Computed values

compound	case	theory	remark	result
Si	sulfur-zinc pair (S_{Si}–Zn_{Si}), charge +1, spin 1/2, about Cs symmetry, nucleus: Si with 4 Si at 2.35 to 2.36 Å, 3.81 Å from the atom with the most spin, mean of 2 alike, the higher in isotropic coupling's size of 2 such	hybrid DFT (HSE06)	probably depends on the cell's size	integrated spin magnetization in the atom's Voronoi volume 0.019 electrons; spin-up minus spin-down s occupation in the atom's PAW sphere 0.001 electrons; l = 1 component of the spin population in the atom's PAW sphere 0.009 electrons
Zn at the Σ9 (221)[1-10] symmetric tilt grain boundary in fcc Rh	one solute atom per 0.87 nm²	DFT (r2SCAN)	only its sign was checked against measurements; the host has moments that may be an artifact	effect of solute on work of separation, per solute atom, Rice-Wang (positive = cohesion-enhancing, negative = embrittling), ground-state solute site on either fracture surface -0.69 eV; Δ(2γ_int), solute at its most stable site on either fracture surface -0.13 J/m²
a regular Si atom (as a self-trapping site) near the interface of HfO2/SiO2 on Si(001) (model 2)	1.6 Å into the amorphous SiO2 from interface 3, the second interface of SiO2 with HfO2, at a site bonded to 4 O	HISS	one site in one model; shallow levels aren't counted	charge state stable for all Fermi levels in the Si band gap 0.00 e
the intermediate in the aqueous cleavage of the Si-Si bond of Si(OH)2-Si on an edge of a ten-atom cage cut from silicon and capped with H, as on a (100) face (a cluster model of silicon) by acid hydrolysis with H3O⁺	3 further explicit waters, etchant at 1 mol/L, direct path with no adduct; at this point: with the bond broken and a new group on the center	B3LYP-D4/C-PCM	-	silicon–silicon separation along the bond to the leaving group 4.069 Å
gas-phase reaction Bi(SiH3)3 → Bi(SiH3)2 + SiH3	-	a collision-limit estimate on PBE0-D3(BJ)	not checked against measurements	upper-limit estimate of log10(k∞ / s⁻¹) at T = 300 °C -1.5; upper-limit estimate of log10(k∞ / s⁻¹) at T = 400 °C 1.4
the reaction Ti(C6H6)2(g) + 2 SiH3CH3(g) → TiSi2(s) + 2 C6H6(g) + 2 H2(g) + 2 CH4(g)	-	r2SCAN+rVV10//rev-vdW-DF2	this method missed its lab check, putting depositions too far uphill	electronic reaction energy ΔEr -2.33 eV; Gibbs reaction energy at 200 °C, all gases at 1 bar each -3.81 eV; Gibbs reaction energy at 300 °C, all gases at 1 bar each -4.13 eV; Gibbs reaction energy at 400 °C, all gases at 1 bar each -4.44 eV
amorphous InGaO_x (In/Ga = 1/5)	O atom (bonded to 1 In and 2 Ga; 2.86 Å from the defect) at an O vacancy holding two H (charge 0; as two H on metals; the missing O was bonded to 1 In and 2 Ga; nearest metals Ga at 1.6 Å, Ga at 2.1 Å, In at 2.4 Å, Ga at 3.2 Å and Ga at 3.6 Å)	DFT (r2SCAN)	such values missed their lab check; a learned potential made the glass	¹⁷O quadrupole coupling constant (C_Q) 5.22 MHz; EFG asymmetry parameter η 0.43
CH3C(C)NC adsorbed on the mixed aluminum/cobalt-terminated (110) face of CoAl already covered with 2.2 iodine atoms per square nanometer	A = 0.91 nm²	RPBE//rev-vdW-DF2	the same calculation in rev-vdW-DF2 missed its lab check on clean surfaces; the program warned about an electronic state	change in adsorption energy relative to the clean surface (positive = weaker binding) 0.03 eV